Relaxed structures from a DFT study of cleavage through a sheet of Nb on Mo sites in the (100) plane of Mo (Im-3m); 2.52 Nb per nm² or 1 per 4 primitive cells of the plane, neutral cell, cut between atomic planes 1.58 Å apart

They can include metastable forms, forms that only their symmetry keeps from distorting, and reference structures, such as a clean host or a free molecule. Many lattices were held, and may come from another functional. Learned potentials proposed many of the starting structures, and made any amorphous part.

A slab (39 Mo and 1 Nb atoms), relaxed in r2SCAN with the first 8 atoms held:
40
Lattice="6.3028 0 0 0 6.3028 0 0 0 26.7" pbc="T T F"
Mo 1.576 1.575 12.553
Mo 4.728 1.575 12.553
Mo 1.576 4.727 12.553
Mo 4.728 4.727 12.553
Mo 0.001 -0.001 14.128
Mo 3.152 -0.001 14.128
Mo 0.001 3.151 14.128
Mo 3.152 3.151 14.128
Mo 1.404 1.403 6.365
Mo 4.899 1.748 6.367
Mo 4.556 4.554 6.367
Mo 1.749 4.898 6.367
Mo 3.164 0.011 7.797
Mo 3.143 3.142 7.799
Mo 0.012 3.163 7.797
Mo 6.295 6.293 7.797
Mo 1.573 1.572 9.408
Mo 4.731 1.578 9.409
Mo 1.579 4.73 9.409
Mo 4.726 4.725 9.41
Mo 0.001 0 10.965
Mo 3.153 0.003 10.965
Mo 0.004 3.152 10.965
Mo 3.154 3.153 10.966
Mo 1.575 1.574 15.713
Mo 4.725 1.572 15.712
Mo 1.573 4.724 15.712
Mo 4.724 4.723 15.708
Mo 3.152 0.003 17.27
Mo 3.142 3.141 17.285
Mo 0.004 3.151 17.27
Mo 6.299 6.298 17.287
Mo 1.557 1.556 18.887
Mo 4.727 1.579 18.872
Mo 1.58 4.726 18.872
Mo 4.711 4.71 18.856
Mo 3.365 0.138 20.314
Mo 0.139 3.364 20.314
Mo 6.122 6.121 20.325
Nb 2.994 2.993 20.433

A slab (39 Mo and 1 Nb atoms, net moment 0.9 μB), relaxed in r2SCAN with the first 8 atoms held:
40
Lattice="6.3028 0 0 0 6.3028 0 0 0 26.7" pbc="T T F"
Mo 1.576 1.575 12.553
Mo 4.728 1.575 12.553
Mo 1.576 4.727 12.553
Mo 4.728 4.727 12.553
Mo 0.001 -0.001 14.128
Mo 3.152 -0.001 14.128
Mo 0.001 3.151 14.128
Mo 3.152 3.151 14.128
Mo 1.404 1.403 6.364
Mo 4.9 1.749 6.366
Mo 4.555 4.554 6.366
Mo 1.75 4.899 6.366
Mo 3.164 0.011 7.796
Mo 3.143 3.142 7.798
Mo 0.012 3.163 7.796
Mo 6.295 6.294 7.796
Mo 1.573 1.572 9.407
Mo 4.731 1.578 9.408
Mo 1.579 4.73 9.408
Mo 4.726 4.725 9.409
Mo 0.001 0 10.964
Mo 3.153 0.003 10.964
Mo 0.004 3.152 10.964
Mo 3.154 3.153 10.965
Mo 1.575 1.574 15.714
Mo 4.725 1.572 15.713
Mo 1.573 4.724 15.713
Mo 4.724 4.723 15.709
Mo 3.152 0.003 17.271
Mo 3.142 3.141 17.286
Mo 0.004 3.151 17.271
Mo 6.299 6.298 17.288
Mo 1.557 1.556 18.888
Mo 4.728 1.579 18.873
Mo 1.58 4.727 18.873
Mo 4.711 4.71 18.858
Mo 3.365 0.138 20.315
Mo 0.139 3.364 20.315
Mo 6.121 6.12 20.33
Nb 2.992 2.991 20.433

A periodic cell of the crystal with a sheet of the guest (Mo39Nb), relaxed in r2SCAN with its height free:
{"group": "P4/mmm", "cell": {"a": 6.303, "c": 15.784}, "sites": [["Mo", "1b", 0, 0, 0.5], ["Mo", "2e", 0, 0.5, 0.5], ["Mo", "2g", 0, 0, 0.1001], ["Mo", "2g", 0, 0, 0.3002], ["Mo", "2h", 0.5, 0.5, 0.0997], ["Mo", "2h", 0.5, 0.5, 0.2994], ["Mo", "4i", 0, 0.5, 0.0999], ["Mo", "4i", 0, 0.5, 0.2995], ["Mo", "4j", 0.25, 0.25, 0], ["Mo", "8r", 0.2488, 0.2488, 0.3992], ["Mo", "8r", 0.25, 0.25, 0.1996], ["Nb", "1d", 0.5, 0.5, 0.5]]}
